| formula | symmetry | theory | density [g/cm³] | energy above competing phases [meV/atom] | cohesive energy [eV/atom] | states at Fermi level [per eV per atom] |
|---|---|---|---|---|---|---|
| LaSbO | P21/m | r2SCAN meta-GGA | 6.42 | 6 | 5.58 | 0.02 |